Q: What does r²SCAN give for the (010) surface of MgHgSe2 (space group Cm) (10.7 Å film)?
A: The E_surf is 0.36 J/m2.

Q: What does BEEF-vdW give for the SnPbSe₂ (100) surface (space group Cmmm) (10.6 Å film) (remark: doubtful: it includes the strain energy of another functional's geometry)?
A: The E_surf is 0.35 J/m2.

Q: What does GGA-PBEsol give for the (010) surface of LiTaO3 (space group Cmcm) (3.8 Å film)?
A: The E_surf is 3.19 J/m2.

Q: What does PET-MAD-S 1.6 (machine-learned potential) give for the Ta₄SiSe₈ (001) surface (space group F4̄3m) (15.5 Å film)?
A: The E_surf is 0.29 J/m2.

Task: estimate the GGA-PBEsol result for the Li₂Rb₃I₅ (010) surface (space group Immm) (12.2 Å film).
Answer: E_surf 0.11 J/m2

Q: What does GGA-PBEsol give for the Fe₂EuSi₂ (101) surface (space group I4/mmm) (7.3 Å film)?
A: The E_surf is 2.12 J/m2.

Q: What does SOGGA give for the Mn₂YPN (100) surface (space group Cmcm) (3.6 Å film) (remark: doubtful: it includes the strain energy of another functional's geometry)?
A: The E_surf is 2.38 J/m2.

Task: estimate the AM05 result for the Mo₄Sc₃ (100) surface (space group I4/mmm) (7.9 Å film) (remark: doubtful: it includes the strain energy of another functional's geometry).
Answer: E_surf 2.39 J/m2

Task: estimate the vdW-DF-cx result for the FeB-type titanium monosilicide (110) surface (7.9 Å film) (remark: doubtful: it includes the strain energy of another functional's geometry).
Answer: E_surf 2.23 J/m2

Q: What does DFT-LDA give for the Ga₂Au₂Sb (0001) surface (space group P6₃/mmc) (19.2 Å film) (remark: doubtful: it includes the strain energy of another functional's geometry)?
A: The E_surf is 0.84 J/m2.

Task: estimate the r2SCAN+SOC result for the (11-20) surface of CaZnGe (space group P63/mmc) (8.5 Å film) (remark: doubtful: it includes the strain energy of another functional's geometry).
Answer: E_surf 1.12 J/m2

Q: What does SevenNet-0 (machine-learned potential) give for the AgBaF₆ (010) surface (space group C2/m) (3.8 Å film) (remark: doubtful)?
A: The E_surf is 0.17 J/m2.

Q: What does GGA-PBEsol give for the Co₂Y₂Mg₃ (100) surface (space group Cmmm) (5.6 Å film)?
A: The E_surf is 1.24 J/m2.

Q: What does r2SCAN+SOC give for the B₄PAsSb₂ (112̄0) surface (space group R3m) (5.2 Å film) (remark: doubtful: it includes the strain energy of another functional's geometry)?
A: The E_surf is 1.28 J/m2.

Task: estimate the HSE12s result for the ZnCuPd₃ (110) surface (space group Cmcm) (7.9 Å film) (remark: doubtful: it includes the strain energy of another functional's geometry).
Answer: E_surf 1.45 J/m2

Q: What does MACE-MPA-0 (machine-learned potential) give for the (001) surface of RuGa2 (space group Fddd) (10.8 Å film)?
A: The E_surf is 1.29 J/m2.

Q: What does GGA-PBEsol give for the ZnAu₄Mg₃ (110) surface (space group P4/mmm) (6.9 Å film)?
A: The E_surf is 0.93 J/m2.

In experiments on Au (Fm-3m), the mean surface energy is 1.41 J/m² (at melting point, in vacuum, zero creep).
Q: What does EAM (force field) give for the (100) surface plane of Au (gold) (space group C2/m) (8.9 Å film)?
A: The E_surf is 1.02 J/m2.

Q: What does DFT-LDA give for the ZnTl₂F₄ (001) surface (space group I4/mmm) (20.7 Å film)?
A: The E_surf is 0.18 J/m2.

Task: estimate the PET-OMAD-S (machine-learned potential) result for the (11-20) surface of CaZnPH (space group P63mc) (6.0 Å film).
Answer: E_surf 0.82 J/m2

Q: What does r2SCAN+rVV10 give for the (100) surface of Ti2VSi2Ge (space group Cmmm) (10.6 Å film)?
A: The E_surf is 1.79 J/m2.

Task: estimate the HSE result for the CdK₂SbH (010) surface (space group P2₁/m) (4.8 Å film).
Answer: E_surf 0.26 J/m2

Q: What does DFT-LDA give for the α-cristobalite beryllium difluoride (001) surface (space group P4₁2₁2) (6.6 Å film) (remark: doubtful: it includes the strain energy of another functional's geometry)?
A: The E_surf is 0.87 J/m2.

Task: estimate the r²SCAN result for the TaVO₄ (001) surface (space group P2₁/c) (7.5 Å film).
Answer: E_surf 1.58 J/m2

Q: What does HSE give for the Zn₂MgTe₃ (010) surface (space group Cc) (6.6 Å film)?
A: The E_surf is 0.33 J/m2.

Q: What does GGA-PBEsol give for the In₂ZnRh₂ (100) surface (space group P4/mbm) (13.0 Å film)?
A: The E_surf is 1.84 J/m2.

Q: What does r2SCAN+SOC give for the MoZrN (100) surface (space group P4/nmm) (4.8 Å film)?
A: The E_surf is 3.12 J/m2.

Task: estimate the SOGGA result for the (110) surface of Nb4RhPt3 (space group P4/mmm) (9.9 Å film) (remark: doubtful: it includes the strain energy of another functional's geometry).
Answer: E_surf 2.86 J/m2

Task: estimate the PET-OMAD-S (machine-learned potential) result for the Ga₂CuLaMg (100) surface (space group I4̄m2) (4.3 Å film).
Answer: E_surf 0.94 J/m2

Q: What does PET-OMAD-S (machine-learned potential) give for the (112̄0) surface plane of K₂SiH₆ (potassium hexahydridosilicate) (space group P3̄m1) (7.9 Å film)?
A: The E_surf is 0.42 J/m2.

Task: estimate the HSE result for the Ca₃Sr₂Ba₂ (010) surface (space group P1̄) (17.0 Å film) (remark: doubtful: it includes the strain energy of another functional's geometry).
Answer: E_surf 0.41 J/m2

Task: estimate the vdW-DF-cx result for the Al₆Co₅Ir (010) surface (space group Cmmm) (12.1 Å film) (remark: doubtful: it includes the strain energy of another functional's geometry).
Answer: E_surf 2.59 J/m2